Computed values

Within DFT-r2SCAN, CaPd₅Sn₃ (Cmcm) is found to have a number of 4d electrons per palladium atom in filled states of 9.4, an occupied Pd 4d band center relative to the Fermi level of -3.11 eV, a number of 5s electrons per tin atom in filled states of 1.5, an occupied Sn 5s band center relative to the Fermi level of -7.70 eV, a number of 5p electrons per tin atom in filled states of 2.8 and an occupied Sn 5p band center relative to the Fermi level of -3.17 eV. Within DFT-r2SCAN, Y4AlGe3 (Pmm2) is found to have a number of 4p electrons per germanium atom in filled states of 3.0 and an occupied Ge 4p band center relative to the Fermi level of -2.72 eV. Within DFT-r2SCAN, YPt3Si (I4mm) is found to have a number of 4d electrons per yttrium atom in filled states of 2.0, an occupied Y 4d band center relative to the Fermi level of -3.17 eV, a number of 5d electrons per platinum atom in filled states of 9.0, an occupied Pt 5d band center relative to the Fermi level of -3.89 eV, a number of 3p electrons per silicon atom in filled states of 2.8 and an occupied Si 3p band center relative to the Fermi level of -4.82 eV. Mg7In12Ga (R-3) was studied in DFT-r2SCAN, where its number of 5s electrons per indium atom in filled states equals 1.4, its occupied In 5s band center relative to the Fermi level equals -5.06 eV, its number of 5p electrons per indium atom in filled states equals 2.2, its occupied In 5p band center relative to the Fermi level equals -3.20 eV, its number of 4s electrons per gallium atom in filled states equals 1.6 and its occupied Ga 4s band center relative to the Fermi level equals -5.68 eV.